Computed values

* zinc blende beryllium telluride, sulfur-on-tellurium substitution (S$_{\mathrm{Te}}$), 1 in 27: HSE06 ΔE$_{sub}$ -0.72 eV
* TaW3S5Te3 (Pm): r2SCAN+rVV10 electronic density of states near the Fermi level (within about 0.4 eV) 0.371 states/eV per atom
* Hf3Ta2NbN6 (P3m1): r2SCAN cell parameter a 3.037 angstrom, cell length c 16.62 angstrom
* NiAgCu2Al6 (Cm), neutral Al vacancy (site 5 of 6), 30-atom cell, from the pure elements: LDA (remark: doubtful: it includes the strain energy of another functional's geometry) ΔE$_{f}$ 0.92 eV
* Ta5Cu (C2/m): PBEsol electronic density of states near the Fermi level (within about 0.2 eV) 0.808 states/eV per atom, polycrystalline shear modulus in the Voigt-Reuss-Hill approximation 64.52 GPa, Hill Young's modulus E$_{H}$ 175.0 GPa, Poisson's ratio (Voigt–Reuss–Hill average) 0.356, longitudinal wave velocity of the polycrystalline aggregate 4.250 km/s, transverse wave speed c$_{T}$ in a polycrystalline solid 2.010 km/s
* Mo$_{2}$W$_{2}$Cr$_{9}$ (R3m, No. 160): PET-OMat-S (machine-learned potential) transverse wave speed c$_{T}$ in a polycrystalline solid 2.579 km/s, θ$_{D}$ from the mean sound velocity 367.5 K
* Pb4AsI5 (C2/m), (100) surface, 9.6 Å film: PBEsol surface formation energy 0.07 J/m²
* Ga$_{6}$Al$_{2}$N$_{5}$P$_{3}$ (Pm, No. 6), neutral gallium vacancy defect (v$_{\mathrm{Ga}}$) (site 2 of 6), 32-atom cell: HSE06 (remark: doubtful: the moment doesn't fit the electron count, so bands are partly filled on this k-mesh) computed widest gap in the density of states around E$_{F}$ 0.358 eV, computed HOMO-LUMO gap 0.000 eV, total spin moment m$_{s}$ of the cell 0.503 Bohr magnetons, maximum spin magnetic moment on a single atom 0.416 Bohr magnetons
* CoCu$_{4}$NiAl$_{6}$ (P2/m, No. 10): r2SCAN (remark: doubtful) electronic density of states near the Fermi level (within about 0.4 eV) 0.271 states/eV per atom
* Au2CuSn4 (C2/m), (001) surface, 17.6 Å film: HSE06 work function Φ 4.37 eV
* Ti3WGeSi7 (P2), neutral Si vacancy (site 6 of 7), 36-atom cell, from the pure elements: HSE06 (remark: doubtful: it includes the strain energy of another functional's geometry) ΔE$_{f}$ 2.38 eV
* Fe2PtNi2 (P4mm): TASK electronic density of states near the Fermi level (within about 0.4 eV) 0.769 states/eV per atom, spin polarization P close to the Fermi level -59.35 %, maximum spin magnetic moment on a single atom 3.210 Bohr magnetons
* Na2InRhO4 (P2/m), Ca substituting for Na (site 1 of 2), 1 in 8: PBEsol computed HOMO-LUMO gap 0.000 eV
* LaTa$_{2}$Ir$_{2}$ (I4/mmm, No. 139), neutral iridium-on-tantalum antisite (Ir$_{\mathrm{Ta}}$), 25-atom cell, from the pure elements: r2SCAN ΔE$_{f}$ 0.70 eV
* Pd4TeSe3I8 (Cm): PBEsol+DMFT computed energy band gap 0.00 eV
* KTaO3 (Pm-3m), neutral O interstitial, 40-atom cell: evGW@r2SCAN computed widest gap in the density of states around E$_{F}$ 2.951 eV, computed HOMO-LUMO gap 2.951 eV; vs measured: undoped KTaO3 (perovskite, Pm-3m): band gap 3.5 eV (approximate)